Computed values

formula, space group, system, functional, remark, formation energy [eV]
YScTa2O8, P2, "neutral Ta vacancy (site 1 of 2), 24-atom cell, from the pure elements", DFT-PBEsol, -, 17.60
RuNiAl3, I4mm, "neutral Al-on-Ni antisite, 25-atom cell, from the pure elements", DFT-PBE, doubtful: it includes the strain energy of another functional's geometry, 1.68
trigonal Sn5SiGe6, P3m1, "v_{Sn}^{0} defect (site 1 of 5), 36-atom cell, from the pure elements", DFT-PBE, doubtful: it includes the strain energy of another functional's geometry, 1.48
trigonal Zn2STe, P3m1, "v_{S}^{0} defect, 36-atom cell, from the pure elements", DFT-PBEsol, -, 3.45